First-principles data

| Formula | Method | Remark | ΔE of reaction with adsorbates at infinite separation [eV] |
|---|---|---|---|
| reaction Al(CH3)(Cp)* → Al(Cp)* + CH3* on Al-terminated Ni2Al3(10-11) | optB88-vdW//rev-vdW-DF2 | this method puts whole depositions too far uphill | -0.36 |